With r2SCAN, we obtain for Cd1 Hg4 Sc3 (R-3m) a colour parameter L* of 78, a CIELAB a* of 0.00, a CIELAB yellow-blue coordinate b* of 4 and a C* (CIELAB color) of 4.

Calculations on Ge1 Sb7 Zr4 (Pm) with r2SCAN (remark: metallic, and in good metals electrons carry most of the heat) yield a B/G ratio of 1.54, a longitudinal speed of sound of 4.79 km s⁻¹, a sound velocity vT (shear mode) of 2.82 km s⁻¹, an average acoustic velocity of 3.13 km s⁻¹, a TD of 325 K and a κph,min of 0.71 W/mK.

With r2SCAN+U+rVV10, we obtain for MnAl2I2Br6 (C2/m) a cell volume per atom of 33 Å³/atom.

Calculations on Mo1 Nb2 V3 (R-3m) with r2SCAN yield a worst-axis ρ0λ of 22.6 ×10⁻¹⁶ Ω m².